1. gas-phase dissociative attachment (e + IrCl2(OH) → OH⁻ + IrCl2): B2GP-PLYP-D3(BJ)//ωB97X-D3(BJ) (remark: not checked against measurements; a ground state's spin is unsure) thermochemical threshold at 0 K 0.95 eV
2. gas-phase ion-pair formation e⁻ + SbH2(NHMe) → SbH2⁻ + NHMe⁺ (rearranged) + e⁻: PBE0-D3(BJ)//ωB97X-D3(BJ) (remark: not checked against measurements) thermochemical threshold at 0 K 7.01 eV
3. O-loss channel forming IrBr4⁻ in DEA to gaseous IrOBr4: CCSD(T)//ωB97X-D3(BJ) (remark: not checked against measurements; a large triples correction) thermochemical threshold at 0 K -1.27 eV
4. gas-phase dissociative ionization e⁻ + ZrCpCl → ZrCl + Cp⁺ + 2 e⁻: PBE0-D3(BJ)//ωB97X-D3(BJ) (remark: not checked against measurements; a ground state's spin is unsure) thermochemical threshold at 0 K 13.15 eV
5. electron-induced heterolysis TaF2(NH2) → TaF2⁺ + NH2⁻ in the gas phase: ωB97M-V//ωB97X-D3(BJ) (remark: not checked against measurements) thermochemical threshold at 0 K 11.96 eV
6. gas-phase dipolar dissociation e⁻ + Si(SiH3)F2 → SiF2⁻ + SiH3⁺ + e⁻: CCSD(T)//ωB97X-D3(BJ) (remark: not checked against measurements) thermochemical threshold at 0 K 8.99 eV
7. gas-phase dissociative attachment (e + C2F3Cl → CF2⁻ + CFCl), parent molecule: chlorotrifluoroethylene: r2SCAN-D4//ωB97X-D3(BJ) (remark: not checked against measurements) thermochemical threshold at 0 K 3.30 eV
8. the gas-phase dissociative electron attachment e⁻ + ZrF(OH) → ZrF⁻ + OH: CCSD(T)//ωB97X-D3(BJ) (remark: not checked against measurements; a ground state's spin is unsure) thermochemical threshold at 0 K 4.61 eV
9. the gas-phase dissociative electron attachment e⁻ + SeMe → Se + CH3⁻: PBE0-D3(BJ)//ωB97X-D3(BJ) (remark: not checked against measurements) thermochemical threshold at 0 K 2.81 eV
10. capture of a free electron by vapor-phase FeI2(CO) with dissociation to FeI2⁻ + CO: PBE0-D3(BJ)//ωB97X-D3(BJ) (remark: not checked against measurements) thermochemical threshold at 0 K -1.58 eV
11. gas-phase dissociative ionization e⁻ + SiH2(NHtBu) → SiH(NHtBu)⁺ + H + 2 e⁻: PBE0-D3(BJ)//ωB97X-D3(BJ) (remark: not checked against measurements) thermochemical threshold at 0 K 9.97 eV
12. gas-phase dissociative ionization e⁻ + NiH(dmap) → Ni(dmap)⁺ + H + 2 e⁻, dmap: 1-dimethylamino-2-propoxo: B2GP-PLYP-D3(BJ)//ωB97X-D3(BJ) (remark: not checked against measurements) thermochemical threshold at 0 K 9.19 eV
13. the gas-phase dissociative ionization e⁻ + SiMe2Br2 → SiMe2Br⁺ + Br + 2 e⁻: PBE0-D3(BJ)//ωB97X-D3(BJ) (remark: not checked against measurements) thermochemical threshold at 0 K 10.80 eV
14. the gas-phase dissociative electron attachment e⁻ + HfCl3(NH2) → HfCl2(NH2)⁻ + Cl: r2SCAN-D4//ωB97X-D3(BJ) (remark: not checked against measurements) thermochemical threshold at 0 K 4.53 eV
15. electron-induced dipolar dissociation of gaseous WOBr4 into O⁻ and WBr4⁺: ωB97M-V//ωB97X-D3(BJ) (remark: not checked against measurements) thermochemical threshold at 0 K 12.15 eV
16. gas-phase dissociative ionization e⁻ + Mo(NtBu)Cl → Mo(NtBu)⁺ + Cl + 2 e⁻: PBE0-D3(BJ)//ωB97X-D3(BJ) (remark: not checked against measurements) thermochemical threshold at 0 K 10.92 eV
17. the gas-phase dissociative electron attachment e⁻ + SiMe2(NHtBu) → SiMe2 + NHtBu⁻: PBE0-D3(BJ)//ωB97X-D3(BJ) (remark: not checked against measurements) thermochemical threshold at 0 K 2.65 eV
18. gas-phase negative ion formation via e⁻ + GeOCl → GeCl + O⁻: PBE0-D3(BJ)//ωB97X-D3(BJ) (remark: not checked against measurements) thermochemical threshold at 0 K 2.61 eV
19. gas-phase dissociative electron attachment e⁻ + SnMe2(CF3) → SnMe(CF3)⁻ + CH3: PBE0-D3(BJ)//ωB97X-D3(BJ) (remark: not checked against measurements) thermochemical threshold at 0 K 0.15 eV
20. gas-phase dissociative electron attachment e⁻ + GeMeF3 → GeF3 + CH3⁻: r2SCAN-D4//ωB97X-D3(BJ) (remark: not checked against measurements) thermochemical threshold at 0 K 3.52 eV
21. dissociative ionization of gaseous WI3 into WI2 + I⁺ + 2 e⁻ by electron impact: ωB97M-V//ωB97X-D3(BJ) (remark: not checked against measurements; includes a large, rough spin-orbit shift) thermochemical threshold at 0 K 13.27 eV
22. the gas-phase ion-pair formation e⁻ + SnH2(iPr) → SnH(iPr)⁺ + H⁻ + e⁻: ωB97M-V//ωB97X-D3(BJ) (remark: not checked against measurements) thermochemical threshold at 0 K 8.87 eV
23. gas-phase ion-pair formation e⁻ + Ru(EtCp)Et → RuEt⁺ (rearranged) + EtCp⁻ + e⁻: r2SCAN-D4//ωB97X-D3(BJ) (remark: not checked against measurements) thermochemical threshold at 0 K 9.29 eV
24. gas-phase negative ion formation via e⁻ + GeBrI3 → GeI3 + Br⁻: PBE0-D3(BJ)//ωB97X-D3(BJ) (remark: not checked against measurements) thermochemical threshold at 0 K -0.37 eV